DFT results

Task: estimate the r2SCAN result for Nb at the Σ5 (001) twist grain boundary in fcc Rh (most stable site, one solute atom per 0.72 nm²).
Answer: shortest Nb-Rh distance from the solute 2.63 angstrom, Bader charge on the Nb solute atom 1.52 e and atomic volume of the Nb solute (Voronoi) 13.9 Å3